DFT-PBE gives InAlN2 (space group P-6m2) (at 16 GPa) a harmonic mean of the directional hole effective masses of 0.598 mₑ.
GFN1-xTB (tight binding) gives GeSi7 (space group R3m) (-0.8% biaxial strain in the (0001) plane) (remark: doubtful: the gap is so narrow that the bands may be inverted) a harmonic mean of the directional hole effective masses of 0.290 mₑ.
DFT-PBEsol gives BaPbTi2O6 (space group Amm2) a harmonic mean of the directional hole effective masses of 0.732 mₑ.
DFT-r2SCAN gives Zr2BiLiO6 (space group P4/mmm) (remark: doubtful) a harmonic mean of the directional hole effective masses of 1.656 mₑ.
DFT-PBE predicts that Si5GeN8 (space group Pm) (+3% biaxial strain in the (001) plane) has a harmonic mean of the directional hole effective masses of 1.069 mₑ, a strain energy per atom of 25.12 meV/atom and a mean biaxial stress (tension positive) of 11.94 GPa.
DFT-PBEsol predicts that MoW3S4Se4 (space group P3m1) (-2% biaxial strain in the (0001) plane) has a harmonic mean of the directional hole effective masses of 0.899 mₑ.
DFT-PBE predicts that CoMnF4 (space group Cmm2) (-1.6% uniaxial strain along [010]) (remark: doubtful) has a harmonic mean of the directional hole effective masses of 7.135 mₑ.
DFT-PBE gives GeZr2O6 (space group C222) (remark: doubtful) a harmonic mean of the directional hole effective masses of 3.211 mₑ.